Computed values

Sn$_{2}$GeO$_{6}$(110) slab (No. 60) / r2SCAN+rVV10 / E$_{surf}$ 1.75 J/m^2
NaMgZnBeScSe$_{5}$ (No. 6) / HSEsol / volume 20.9 Å^3/atom
BiScTeO6 (P-31c) / r²SCAN / volume 13.5 Å^3/atom
Ag$_{2}$Cd$_{2}$InV$_{3}$O$_{12}$ (No. 9) / r²SCAN / calculated energy band gap 2.32 eV